Relaxed structures from a DFT study of N on Si's site near the interface of pseudomorphic Si0.75Ge0.25 on Si(001)

They can include metastable forms and reference structures, such as a clean host or a free molecule. Learned potentials proposed many of the starting structures, and made any amorphous part.

A periodic cell (Ge30NSi209, charge +1), relaxed in r2SCAN:
240
Lattice="12.174 0 0 0 12.174 0 0 0 32.9198" pbc="T T T"
Si 7.892 0.596 0.718
Si 11.538 1.862 0.713
Si 3.019 3.044 0.726
Si 6.66 4.295 0.707
Ge 10.318 5.483 0.735
Si 1.811 6.697 0.725
Si 5.453 7.939 0.727
Ge 9.101 9.145 0.737
Ge 0.601 10.323 0.723
Si 4.255 11.571 0.732
Ge 12.127 0.037 2.125
Si 3.64 1.224 2.091
Ge 7.282 2.45 2.101
Si 10.932 3.635 2.127
Si 2.386 4.864 2.078
Si 6.082 6.12 2.074
Si 9.718 7.317 2.142
Si 1.206 8.492 2.132
Si 4.842 9.752 2.117
Si 8.438 10.973 2.13
Si 1.843 0.609 3.471
Si 5.445 1.806 3.486
Si 9.124 3.041 3.51
Si 0.574 4.293 3.467
Ge 4.227 5.511 3.46
Si 7.875 6.723 3.468
Si 11.547 7.913 3.491
Si 3.029 9.134 3.49
Si 6.643 10.347 3.526
Ge 10.243 11.6 3.568
Ge 1.163 2.425 4.849
Si 2.421 10.975 4.832
Si 6.067 0.026 4.881
Ge 4.848 3.64 4.893
Ge 8.484 4.89 4.878
Si 12.137 6.092 4.864
Si 3.596 7.325 4.881
Si 7.242 8.493 4.865
Si 10.927 9.721 4.857
Si 9.619 1.284 4.981
Si 1.784 6.689 6.225
Ge 9.091 9.103 6.244
Ge 0.596 10.36 6.24
Si 4.243 11.6 6.217
Si 11.513 1.83 6.279
Si 3.005 3.053 6.285
Si 6.665 4.28 6.312
Si 10.336 5.489 6.255
Ge 5.432 7.835 6.322
Si 7.765 0.732 6.383
Si 3.533 1.192 7.548
Si 12.154 0.025 7.636
Si 10.917 3.662 7.61
Si 2.352 4.866 7.606
Si 9.673 7.262 7.644
Si 1.185 8.492 7.597
Ge 4.867 9.8 7.643
Ge 8.506 11.021 7.646
Si 7.112 2.574 7.838
Si 5.983 5.96 7.777
Si 1.835 0.598 9.014
Si 9.128 3.071 9.001
Si 0.552 4.256 8.982
Si 7.857 6.682 9.02
Ge 11.527 7.916 9.012
Ge 3.006 9.075 9.013
Si 6.652 10.528 9.046
Si 10.367 11.593 9.045
Si 4.113 5.165 9.118
Si 5.747 2.728 9.906
N 4.196 3.613 10.04
Si 1.197 2.441 10.323
Ge 6.028 0.29 10.421
Si 9.715 1.236 10.373
Si 8.597 4.898 10.373
Si 0.053 6.088 10.378
Ge 3.673 7.167 10.412
Ge 7.28 8.602 10.382
Si 10.951 9.77 10.418
Si 2.394 10.941 10.384
Si 3.122 3.158 11.435
Si 6.866 4.059 11.661
Si 7.979 0.597 11.821
Ge 11.581 1.796 11.756
Ge 10.398 5.529 11.765
Si 1.813 6.696 11.798
Si 5.509 7.827 11.773
Si 9.142 9.152 11.779
Si 0.61 10.345 11.772
Ge 4.229 11.575 11.774
Si 3.671 1.358 12.999
Si 2.514 4.843 13.04
Si 6.116 5.932 13.029
Si 9.714 7.336 13.141
Si 1.241 8.537 13.129
Si 7.446 2.412 13.186
Ge 10.993 3.661 13.183
Ge 4.9 9.681 13.165
Si 8.562 10.945 13.164
Si 0.035 12.148 13.158
Si 1.893 0.649 14.433
Ge 5.512 1.84 14.478
Si 0.725 4.236 14.466
Si 4.299 5.454 14.459
Si 7.901 6.638 14.459
Ge 11.566 7.948 14.513
Si 3.036 9.111 14.537
Si 6.747 10.337 14.537
Si 10.388 11.554 14.522
Si 9.177 3.063 14.591
Si 2.47 10.989 15.84
Ge 9.767 1.202 15.935
Ge 1.264 2.422 15.9
Si 4.897 3.678 15.888
Si 8.538 4.887 15.904
Ge 0.065 6.055 15.881
Si 3.688 7.278 15.858
Si 7.323 8.478 15.857
Si 10.969 9.77 15.924
Si 6.097 12.152 15.887
Si 5.5 7.902 17.237
Si 9.138 9.109 17.246
Si 0.648 10.381 17.238
Si 4.274 11.56 17.247
Si 7.893 0.59 17.282
Si 11.605 1.824 17.315
Si 3.109 3.053 17.28
Si 6.715 4.269 17.261
Si 10.368 5.463 17.266
Si 1.897 6.694 17.272
Si 3.683 1.212 18.628
Si 7.312 2.435 18.628
Si 10.971 3.653 18.646
Si 2.467 4.868 18.641
Si 6.103 6.09 18.625
Si 9.768 7.301 18.62
Si 1.255 8.538 18.601
Si 4.883 9.73 18.608
Si 8.521 10.933 18.624
Si 0.032 12.167 18.648
Si 1.856 0.611 20
Si 5.496 1.824 20.001
Si 9.139 3.038 19.995
Si 0.63 4.267 19.997
Si 4.287 5.481 20.003
Si 7.934 6.695 19.985
Si 11.597 7.922 19.972
Si 3.065 9.133 19.987
Si 6.7 10.336 19.99
Si 10.357 11.554 19.982
Si 10.97 9.736 21.349
Si 9.747 1.208 21.352
Si 1.231 2.437 21.358
Si 4.883 3.651 21.363
Si 8.531 4.869 21.354
Si 0.017 6.098 21.35
Si 3.664 7.308 21.358
Si 7.315 8.516 21.355
Si 2.455 10.956 21.359
Si 6.1 12.167 21.357
Si 7.924 0.603 22.72
Si 11.573 1.825 22.714
Si 3.053 3.048 22.724
Si 6.708 4.261 22.724
Si 10.36 5.483 22.712
Si 1.837 6.702 22.721
Si 5.489 7.913 22.722
Si 9.142 9.129 22.716
Si 0.619 10.351 22.715
Si 4.274 11.566 22.725
Si 0.004 0.002 24.082
Si 3.656 1.22 24.086
Si 7.311 2.432 24.084
Si 10.961 3.655 24.078
Si 2.438 4.874 24.086
Si 6.09 6.087 24.087
Si 9.743 7.304 24.082
Si 1.22 8.526 24.084
Si 4.877 9.739 24.087
Si 8.529 10.954 24.085
Si 1.827 0.614 25.447
Si 5.481 1.829 25.447
Si 9.135 3.046 25.445
Si 0.609 4.265 25.447
Si 4.262 5.481 25.449
Si 7.917 6.697 25.448
Si 11.566 7.916 25.447
Si 3.046 9.136 25.447
Si 6.7 10.349 25.449
Si 10.352 11.569 25.449
Si 6.083 0.002 26.811
Si 9.738 1.222 26.814
Si 1.214 2.441 26.813
Si 4.866 3.654 26.811
Si 8.517 4.869 26.812
Si 12.168 6.09 26.814
Si 3.647 7.309 26.809
Si 7.303 8.523 26.812
Si 10.954 9.742 26.812
Si 2.432 10.962 26.811
Si 7.906 0.614 28.174
Si 11.562 1.834 28.179
Si 3.04 3.051 28.177
Si 6.688 4.263 28.176
Si 10.34 5.478 28.177
Si 1.821 6.703 28.175
Si 5.472 7.917 28.172
Si 9.127 9.136 28.176
Si 0.605 10.354 28.174
Si 4.254 11.573 28.177
Si 12.168 0.006 29.539
Si 3.641 1.226 29.544
Si 7.288 2.436 29.541
Si 2.425 4.879 29.54
Si 6.069 6.09 29.537
Si 9.724 7.306 29.537
Si 1.209 8.53 29.54
Si 4.859 9.742 29.534
Si 8.511 10.964 29.539
Si 10.945 3.656 29.55
Si 1.815 0.617 30.908
Si 5.463 1.834 30.914
Si 9.11 3.042 30.908
Si 0.602 4.271 30.907
Si 4.244 5.49 30.91
Si 7.891 6.704 30.897
Si 11.551 7.914 30.894
Si 3.037 9.137 30.905
Si 6.68 10.357 30.899
Si 10.339 11.578 30.9
Si 10.933 9.741 32.241
Si 6.07 0.002 32.272
Si 9.718 1.217 32.279
Si 1.2 2.443 32.273
Si 4.839 3.662 32.276
Si 8.476 4.871 32.253
Si -0.001 6.103 32.266
Si 3.634 7.317 32.283
Si 7.258 8.525 32.258
Si 2.449 10.971 32.264

A periodic cell (Ge30NSi209, charge +1), relaxed in HSE06:
240
Lattice="12.174 0 0 0 12.174 0 0 0 32.9198" pbc="T T T"
Si 7.912 0.6 0.697
Si 11.562 1.859 0.716
Si 3.037 3.038 0.721
Si 6.68 4.289 0.699
Ge 10.353 5.468 0.745
Si 1.831 6.703 0.735
Si 5.467 7.933 0.719
Ge 9.114 9.126 0.741
Ge 0.616 10.322 0.723
Si 4.265 11.573 0.727
Ge 12.166 0.039 2.135
Si 3.657 1.223 2.094
Ge 7.309 2.445 2.096
Si 10.982 3.626 2.15
Si 2.401 4.855 2.072
Si 6.108 6.113 2.063
Si 1.238 8.504 2.146
Si 4.852 9.747 2.1
Si 8.468 10.984 2.102
Si 9.743 7.294 2.155
Ge 4.242 5.513 3.437
Si 1.868 0.621 3.494
Si 5.467 1.801 3.478
Si 9.157 3.025 3.505
Si 0.628 4.267 3.506
Si 7.897 6.682 3.478
Si 11.58 7.898 3.494
Si 3.052 9.18 3.513
Si 6.669 10.353 3.468
Ge 10.268 11.59 3.551
Si 6.096 0.003 4.849
Si 3.6 7.329 4.846
Si 7.299 8.518 4.793
Si 10.983 9.72 4.843
Ge 1.243 2.418 4.936
Ge 4.856 3.643 4.877
Ge 8.502 4.832 4.918
Si 12.165 6.076 4.872
Si 2.5 11.037 4.896
Si 9.673 1.273 4.972
Si 1.81 6.686 6.226
Ge 5.477 7.888 6.192
Ge 9.143 9.081 6.204
Ge 0.636 10.38 6.238
Si 7.804 0.671 6.318
Si 11.531 1.829 6.299
Si 6.643 4.204 6.342
Si 10.366 5.46 6.27
Si 4.324 11.695 6.294
Si 3.095 3.044 6.365
Si 10.874 3.629 7.65
Si 2.385 4.875 7.623
Si 6.059 6.064 7.621
Si 9.713 7.253 7.627
Si 1.213 8.499 7.586
Ge 4.891 9.785 7.591
Ge 8.591 10.994 7.608
Si 0.086 0.059 7.652
Si 3.935 1.348 7.824
Si 7.004 2.369 7.824
N 5.455 1.916 8.936
Si 1.958 0.654 9.015
Si 8.998 3.016 9.02
Si 0.563 4.241 9.002
Si 4.266 5.344 8.952
Si 7.877 6.686 8.97
Ge 11.555 7.916 9.004
Ge 3.033 9.094 8.998
Si 6.717 10.43 8.953
Si 10.434 11.605 9.028
Si 4.952 3.383 10.14
Ge 6.057 0.187 10.256
Si 9.74 1.232 10.361
Si 1.249 2.44 10.358
Si 8.476 4.876 10.353
Si 0.022 6.068 10.378
Ge 3.68 7.187 10.404
Ge 7.298 8.565 10.378
Si 10.958 9.77 10.406
Si 2.38 10.952 10.362
Si 7.931 0.685 11.736
Ge 11.592 1.798 11.749
Si 3.112 2.995 11.66
Si 6.664 4.179 11.655
Ge 10.319 5.514 11.731
Ge 4.208 11.621 11.716
Si 1.813 6.651 11.779
Si 5.5 7.862 11.775
Si 9.137 9.173 11.767
Si 0.609 10.335 11.764
Si 3.604 1.243 13.142
Si 7.325 2.468 13.12
Si 2.504 4.829 13.08
Si 6.076 6.012 13.091
Si 9.693 7.343 13.127
Si 1.245 8.513 13.107
Ge 4.902 9.726 13.139
Si 8.489 10.986 13.106
Ge 10.962 3.665 13.17
Si 0.006 12.128 13.153
Si 1.819 0.571 14.511
Ge 5.478 1.829 14.513
Si 9.099 3.078 14.532
Si 0.689 4.239 14.476
Si 4.27 5.47 14.499
Si 7.892 6.669 14.479
Ge 11.555 7.944 14.495
Si 3.025 9.124 14.517
Si 6.731 10.358 14.535
Si 10.327 11.567 14.482
Ge 9.713 1.22 15.899
Ge 1.234 2.417 15.909
Si 4.876 3.683 15.909
Si 8.514 4.89 15.896
Ge 0.044 6.06 15.892
Si 3.669 7.302 15.869
Si 7.306 8.501 15.865
Si 10.929 9.776 15.893
Si 2.43 10.941 15.887
Si 6.081 12.149 15.912
Si 5.484 7.915 17.244
Si 9.121 9.118 17.248
Si 7.875 0.591 17.295
Si 11.555 1.829 17.302
Si 3.081 3.055 17.29
Si 6.7 4.274 17.268
Si 10.341 5.461 17.267
Si 1.874 6.709 17.279
Si 0.595 10.362 17.252
Si 4.248 11.554 17.261
Si 3.662 1.213 18.634
Si 7.296 2.44 18.635
Si 10.948 3.654 18.648
Si 2.45 4.876 18.644
Si 6.088 6.097 18.628
Si 9.747 7.301 18.62
Si 1.219 8.534 18.62
Si 4.867 9.732 18.623
Si 8.51 10.936 18.633
Si 12.173 12.171 18.641
Si 1.829 0.612 19.995
Si 5.479 1.826 20.004
Si 9.122 3.04 20.003
Si 0.611 4.269 19.995
Si 4.271 5.485 20.005
Si 7.918 6.7 19.989
Si 11.57 7.913 19.986
Si 3.041 9.136 19.991
Si 6.688 10.339 19.998
Si 10.341 11.555 19.993
Si 9.735 1.21 21.358
Si 1.218 2.439 21.357
Si 4.871 3.654 21.365
Si 8.518 4.872 21.359
Si 0.001 6.092 21.358
Si 3.65 7.311 21.36
Si 7.304 8.518 21.361
Si 10.957 9.735 21.357
Si 2.438 10.961 21.359
Si 6.089 12.171 21.361
Si 7.913 0.605 22.726
Si 11.563 1.826 22.718
Si 3.041 3.048 22.723
Si 6.696 4.262 22.727
Si 10.347 5.481 22.719
Si 1.825 6.7 22.723
Si 5.477 7.914 22.724
Si 9.131 9.13 22.723
Si 0.609 10.35 22.719
Si 4.261 11.568 22.724
Si -0.001 0.002 24.083
Si 3.651 1.221 24.085
Si 7.305 2.434 24.086
Si 10.955 3.653 24.082
Si 2.432 4.873 24.086
Si 6.084 6.088 24.088
Si 9.738 7.304 24.086
Si 1.216 8.526 24.086
Si 4.87 9.742 24.086
Si 8.523 10.956 24.09
Si 1.824 0.613 25.448
Si 5.477 1.827 25.448
Si 9.13 3.044 25.448
Si 0.605 4.264 25.448
Si 4.258 5.48 25.449
Si 7.912 6.696 25.45
Si 11.563 7.916 25.449
Si 3.043 9.134 25.448
Si 6.695 10.349 25.451
Si 10.349 11.569 25.451
Si 6.084 0.001 26.812
Si 9.74 1.222 26.816
Si 1.215 2.439 26.813
Si 4.868 3.653 26.811
Si 8.519 4.868 26.813
Si 12.171 6.09 26.814
Si 3.65 7.307 26.81
Si 7.304 8.523 26.813
Si 10.956 9.742 26.813
Si 2.433 10.961 26.81
Si 7.909 0.612 28.174
Si 11.566 1.833 28.181
Si 3.043 3.048 28.174
Si 6.691 4.261 28.176
Si 10.344 5.478 28.176
Si 1.825 6.701 28.174
Si 5.477 7.913 28.172
Si 9.129 9.135 28.177
Si 0.609 10.351 28.174
Si 4.256 11.569 28.176
Si 0.001 0.002 29.539
Si 3.649 1.224 29.541
Si 7.299 2.435 29.541
Si 10.957 3.659 29.549
Si 2.435 4.876 29.537
Si 6.08 6.086 29.538
Si 9.733 7.304 29.536
Si 1.218 8.527 29.539
Si 4.867 9.738 29.533
Si 8.519 10.963 29.54
Si 1.824 0.614 30.904
Si 5.472 1.831 30.908
Si 9.125 3.042 30.903
Si 0.616 4.272 30.908
Si 4.254 5.485 30.907
Si 7.904 6.698 30.898
Si 11.562 7.911 30.892
Si 3.047 9.131 30.904
Si 6.688 10.353 30.896
Si 10.348 11.573 30.901
Si 10.947 9.733 32.243
Si 6.082 0 32.267
Si 9.743 1.222 32.274
Si 1.216 2.441 32.27
Si 4.856 3.657 32.272
Si 8.502 4.866 32.255
Si 0.022 6.107 32.268
Si 3.648 7.308 32.28
Si 7.272 8.52 32.254
Si 2.463 10.968 32.26

A periodic cell (Ge30NSi209, net moment 1 μB), relaxed in HSE06:
240
Lattice="12.174 0 0 0 12.174 0 0 0 32.9198" pbc="T T T"
Si 7.905 0.622 0.696
Si 11.555 1.874 0.715
Si 3.028 3.057 0.721
Si 6.673 4.309 0.699
Ge 10.336 5.491 0.736
Si 1.821 6.726 0.732
Si 5.459 7.956 0.713
Ge 9.109 9.155 0.73
Ge 0.606 10.34 0.724
Si 4.258 11.592 0.727
Ge 12.156 0.055 2.14
Si 3.647 1.242 2.095
Ge 7.299 2.465 2.097
Si 10.959 3.647 2.135
Si 2.39 4.88 2.066
Si 6.1 6.14 2.055
Si 9.739 7.328 2.14
Si 4.846 9.768 2.1
Si 8.461 11.007 2.101
Si 1.232 8.525 2.15
Ge 4.233 5.547 3.428
Si 1.857 0.641 3.496
Si 5.455 1.827 3.478
Si 9.147 3.044 3.508
Si 0.599 4.3 3.48
Si 7.895 6.726 3.457
Si 11.568 7.925 3.494
Si 3.045 9.21 3.518
Si 6.661 10.38 3.467
Ge 10.253 11.615 3.559
Si 6.085 0.026 4.849
Si 3.599 7.36 4.849
Si 7.294 8.548 4.792
Ge 1.195 2.456 4.9
Ge 4.839 3.679 4.864
Ge 8.503 4.885 4.882
Si 12.153 6.1 4.868
Si 10.972 9.744 4.85
Si 2.506 11.066 4.911
Si 9.643 1.29 4.991
Si 1.798 6.718 6.219
Ge 5.472 7.938 6.202
Ge 9.131 9.108 6.216
Ge 0.631 10.407 6.239
Si 7.767 0.705 6.341
Si 11.516 1.844 6.3
Si 3.03 3.091 6.301
Si 6.656 4.268 6.286
Si 10.357 5.473 6.267
Si 4.322 11.753 6.314
Si 2.368 4.907 7.609
Si 6.047 6.093 7.608
Si 9.707 7.262 7.626
Si 1.209 8.525 7.586
Ge 4.907 9.836 7.616
Ge 8.565 11.013 7.633
Si 0.096 0.082 7.664
Si 10.842 3.632 7.657
Si 3.922 1.478 7.763
Si 6.922 2.459 7.773
N 5.32 2.27 8.654
Si 4.238 5.42 8.948
Si 1.991 0.693 8.999
Si 8.952 2.982 9.006
Si 0.551 4.248 8.992
Si 7.887 6.636 8.968
Ge 11.555 7.92 9.002
Ge 3.028 9.14 8.996
Si 6.748 10.357 9.023
Si 10.437 11.603 9.028
Si 4.929 3.435 10.029
Si 9.717 1.208 10.368
Si 1.245 2.449 10.352
Si 8.481 4.834 10.351
Si 0.022 6.068 10.376
Ge 3.668 7.24 10.397
Ge 7.327 8.485 10.386
Si 10.966 9.767 10.41
Si 2.406 10.99 10.368
Ge 6.16 12.14 10.457
Si 3.141 2.984 11.617
Si 6.644 4.133 11.614
Ge 11.587 1.784 11.734
Ge 10.322 5.492 11.726
Si 7.991 0.587 11.823
Si 1.819 6.645 11.775
Si 5.506 7.833 11.784
Si 9.154 9.145 11.777
Si 0.629 10.334 11.756
Ge 4.235 11.532 11.782
Si 3.624 1.222 13.117
Si 7.33 2.431 13.099
Si 2.519 4.803 13.059
Si 6.079 5.963 13.074
Si 9.704 7.316 13.131
Si 1.252 8.502 13.107
Ge 10.968 3.644 13.166
Ge 4.896 9.658 13.195
Si 8.552 10.93 13.176
Si 0.016 12.117 13.152
Si 1.84 0.56 14.496
Ge 5.486 1.807 14.505
Si 9.096 3.059 14.519
Si 0.702 4.22 14.463
Si 4.275 5.441 14.495
Si 7.891 6.643 14.471
Ge 11.566 7.924 14.497
Si 10.375 11.527 14.525
Si 3.021 9.073 14.552
Si 6.743 10.325 14.554
Ge 9.721 1.204 15.895
Ge 1.244 2.398 15.902
Si 4.883 3.657 15.905
Si 8.52 4.869 15.891
Ge 0.057 6.036 15.887
Si 3.669 7.257 15.889
Si 7.315 8.469 15.874
Si 10.963 9.743 15.924
Si 2.44 10.925 15.884
Si 6.09 12.13 15.912
Si 5.489 7.89 17.25
Si 7.884 0.576 17.293
Si 11.563 1.815 17.298
Si 3.087 3.035 17.289
Si 6.705 4.256 17.265
Si 10.348 5.443 17.261
Si 1.877 6.676 17.294
Si 9.132 9.094 17.255
Si 0.621 10.34 17.27
Si 4.256 11.536 17.26
Si 3.668 1.195 18.634
Si 7.303 2.424 18.634
Si 10.955 3.639 18.647
Si 6.095 6.076 18.632
Si 9.757 7.28 18.623
Si 1.237 8.511 18.631
Si 4.874 9.714 18.622
Si 8.517 10.92 18.631
Si 0.005 12.158 18.641
Si 2.454 4.849 18.654
Si 1.833 0.601 19.997
Si 5.484 1.813 20.003
Si 9.127 3.029 20.001
Si 0.613 4.252 20.002
Si 4.276 5.469 20.008
Si 7.924 6.684 19.991
Si 11.578 7.9 19.988
Si 3.054 9.12 19.999
Si 6.694 10.327 19.996
Si 10.346 11.544 19.991
Si 9.739 1.2 21.357
Si 1.22 2.425 21.361
Si 4.876 3.641 21.367
Si 8.523 4.86 21.36
Si 0.006 6.08 21.361
Si 3.659 7.296 21.365
Si 7.309 8.507 21.36
Si 10.961 9.725 21.356
Si 2.442 10.949 21.359
Si 6.093 12.159 21.36
Si 7.915 0.599 22.724
Si 11.564 1.818 22.72
Si 3.043 3.041 22.725
Si 6.7 4.255 22.728
Si 10.35 5.474 22.721
Si 1.829 6.693 22.725
Si 5.483 7.907 22.726
Si 9.134 9.124 22.722
Si 0.611 10.343 22.719
Si 4.264 11.562 22.724
Si 3.652 1.216 24.086
Si 7.307 2.428 24.087
Si 10.957 3.648 24.083
Si 2.434 4.868 24.088
Si 6.088 6.082 24.09
Si 9.74 7.3 24.086
Si 1.218 8.521 24.086
Si 4.872 9.737 24.086
Si 8.525 10.951 24.088
Si 0 12.17 24.084
Si 1.823 0.613 25.447
Si 5.477 1.828 25.448
Si 9.13 3.044 25.449
Si 0.606 4.264 25.448
Si 4.259 5.48 25.45
Si 11.563 7.916 25.449
Si 3.043 9.135 25.447
Si 6.695 10.349 25.45
Si 7.913 6.696 25.451
Si 10.348 11.569 25.451
Si 6.083 0.003 26.811
Si 9.739 1.224 26.816
Si 1.215 2.441 26.812
Si 4.867 3.655 26.811
Si 8.518 4.87 26.813
Si 12.17 6.091 26.813
Si 3.648 7.309 26.809
Si 7.303 8.525 26.812
Si 10.954 9.743 26.813
Si 2.432 10.963 26.809
Si 7.906 0.619 28.173
Si 11.564 1.841 28.18
Si 3.04 3.054 28.174
Si 6.689 4.267 28.176
Si 10.341 5.484 28.175
Si 1.822 6.707 28.173
Si 5.472 7.92 28.17
Si 9.126 9.142 28.175
Si 0.606 10.358 28.172
Si 4.253 11.577 28.175
Si -0.001 0.012 29.536
Si 3.646 1.232 29.541
Si 7.295 2.443 29.54
Si 10.954 3.668 29.548
Si 2.431 4.884 29.536
Si 6.074 6.096 29.535
Si 9.728 7.313 29.533
Si 1.214 8.536 29.537
Si 4.862 9.748 29.531
Si 8.516 10.972 29.538
Si 1.819 0.626 30.904
Si 5.467 1.844 30.908
Si 9.12 3.055 30.902
Si 0.611 4.285 30.908
Si 4.248 5.498 30.907
Si 7.896 6.713 30.893
Si 11.555 7.924 30.888
Si 3.041 9.146 30.902
Si 6.683 10.368 30.893
Si 10.345 11.588 30.896
Si 8.49 4.883 32.248
Si 7.266 8.538 32.249
Si 10.944 9.752 32.236
Si 6.076 0.015 32.267
Si 9.738 1.236 32.272
Si 1.21 2.454 32.269
Si 4.849 3.672 32.273
Si 0.013 6.122 32.266
Si 3.64 7.325 32.277
Si 2.456 10.982 32.261
